Formula; Symmetry; Case; Functional; Remark; Calculated band gap [eV]
LaNi2S4; I41/a; alternating spin-up and spin-down (001) planes; hybrid DFT (HSE06); doubtful; 0.85